First-principles data

crystal	system	method	remark	electric quadrupole coupling constant C_Q of the O-17 nucleus [MHz]	asymmetry ηQ of the quadrupole coupling tensor
amorphous InGaZnO4	O atom (bonded to 2 In, 1 Ga and 1 Zn; 2.73 Å from the defect) at interstitial H (charge -1; as a hydroxyl; nearest metals Zn at 2.1 Å, Ga at 2.4 Å, In at 2.5 Å, Zn at 2.6 Å and Zn at 2.7 Å)	r2SCAN	such values missed their lab check; a learned potential made the glass; metals trap two of the electrons, and in HSE06 such forms are almost never as stable as charge +1; includes a lasting rearrangement of the glass	-2.98	0.34